{"compound": "Tl3Pr2TmTe6", "space_group": "C2/m", "method": "r2SCAN+rVV10", "energy separation ΔE to the next valence band [eV]": 0.89}
{"compound": "PbC2O4", "space_group": "P-1", "method": "r2SCAN+rVV10", "energy separation ΔE to the next valence band [eV]": 0.49}
{"compound": "PtHI", "space_group": "Ama2", "method": "r2SCAN+rVV10", "energy separation ΔE to the next valence band [eV]": 0.27}
{"compound": "ScHfTaO6", "space_group": "P42nm", "method": "DFT (r2SCAN)", "energy separation ΔE to the next valence band [eV]": 0.25}
{"compound": "SrAlTaO5", "space_group": "C2/c", "method": "DFT (r2SCAN)", "energy separation ΔE to the next valence band [eV]": 0.09}
{"compound": "NaBaPO4", "space_group": "P3m1", "method": "DFT (r2SCAN)", "energy separation ΔE to the next valence band [eV]": 0.23}
{"compound": "ZnTa2O6", "space_group": "Imm2", "method": "DFT (r2SCAN)", "energy separation ΔE to the next valence band [eV]": 0.23}
{"compound": "Ba3Pb2(BO3)3Br", "space_group": "C2221", "method": "DFT (r2SCAN)", "energy separation ΔE to the next valence band [eV]": 0.26}
{"compound": "CaSiO3", "space_group": "Imma", "method": "DFT (r2SCAN)", "energy separation ΔE to the next valence band [eV]": 0.01}
{"compound": "CsInP", "space_group": "C2/m", "method": "r2SCAN+rVV10", "energy separation ΔE to the next valence band [eV]": 0.64}
{"compound": "KAt", "space_group": "Fm-3m", "method": "r2SCAN+rVV10", "energy separation ΔE to the next valence band [eV]": 0.00}
{"compound": "PCl5", "space_group": "C2/m", "method": "r2SCAN+rVV10", "energy separation ΔE to the next valence band [eV]": 0.00}
{"compound": "La2CoGaO6", "space_group": "R-3", "method": "r2SCAN+U", "energy separation ΔE to the next valence band [eV]": 0.08}
{"compound": "C18H22N8O2S2", "space_group": "P-1", "method": "r2SCAN+rVV10", "energy separation ΔE to the next valence band [eV]": 0.11}
{"compound": "SbS24I3", "space_group": "R3m", "method": "r2SCAN+rVV10", "energy separation ΔE to the next valence band [eV]": 0.00}
{"compound": "PrBiCu2O2S2", "space_group": "P4mm", "method": "DFT (r2SCAN)", "energy separation ΔE to the next valence band [eV]": 0.00}